In experiments on TiSe (phase not stated), the formation enthalpy is -222 kJ/mol (298.15 K, provisional value, uncertainty 42 kJ/mol, phase homogeneity range uncertain, calorimetry). Within DFT-PBEsol, TiSe in P-6m2 is found to have a formation energy of -1.25 eV per atom.